First-principles data

Formula; System; Functional; Energy of the cheapest swap of two unlike atoms [eV]
chalcopyrite CuAlSe₂; elements: metals; DFT-r2SCAN; 1.25